Simulation summary

PET-MAD-S 1.6 (machine-learned potential) gives Pb4STe3 [R-3m] (-1.5% biaxial strain in the (0001) plane) a cell volume per atom of 32.4 Å3/atom.
DFT-r2SCAN predicts that AlHf4C3 [P63/mmc] has an E_f of -1.02 eV/atom.
DFT-r2SCAN predicts that RbAsI4O12 [C2] has a cell volume per atom of 16.9 Å3/atom.
DFT-r2SCAN predicts that Rh3Ru5 [P2/m] (at 2 GPa) has an a of 4.645 Å, a unit cell dimension b of 2.671 Å, a c of 8.878 Å, a theoretical density of 12.46 g/cm³, an average nearest-neighbour interatomic distance of 2.664 Å and a d_min(Ru–first shell) of 2.657 Å.
vdW-DF-cx predicts that GeF4 [C2/c] (+3% (010) biaxial strain, out-of-plane dimension fixed) has an average electron effective mass of 1.13 m_e.
DFT-r2SCAN predicts that In2Au3Pd2Ni2 [P1] (ordered P1 structure) has a mean density of states in a window of roughly ±0.4 eV centred on E_F of 0.490 states/eV per atom and a total energy with respect to the Cm-ordered phase of -11.39 meV atom⁻¹.
revPBE0 gives perfluoronaphthalene (C10F8) (pressure: 0.5 GPa) a calculated electronic band gap of 4.73 eV.
rVV10 gives Zr3Se2 [I4/mmm] a bulk modulus of 63 GPa.
DFT-PBEsol predicts that Al3CoNb2 [R-3m] has an E_f of -0.44 eV/atom.
DFT-PBEsol predicts that YGeTaO6 [P-31m] has a total energy with respect to the P-31c-ordered phase of 9.096 meV atom⁻¹.
PET-OMat-S (machine-learned potential) gives SnIrHf [Pnma] a lowest optical phonon frequency at Γ (imaginary shown as negative) of 50.35 cm^-1.
DFT-PBEsol gives WUB4 [Cmmm] an E_f of -0.52 eV/atom.
MN15-L gives GaIn3As2Sb2 [Pm] a calculated electronic band gap of 0.00 eV.
DFT-HSE06 gives Ba2HfZrSb4 [P2/m] (remark: doubtful: it includes the strain energy of another functional's geometry) an E_f of -0.93 eV/atom.
DFT-PBEsol gives Sn2YLaSb2O12 [P31m] ((0001)-plane biaxial strain: +0.75%) a calculated electronic band gap of 1.89 eV.
DFT-HSE06 predicts that BaCaP [P4/nmm] has a calculated electronic band gap of 0.00 eV.